First-principles data

B4Mn2W (space group Immm, #71) by r2SCAN meta-GGA => one-dimensional rms displacement of W atoms at 298 K 0.045 angstrom, one-dimensional rms displacement of Mn atoms at 298 K 0.052 angstrom, one-dimensional rms displacement of B atoms at 298 K 0.060 angstrom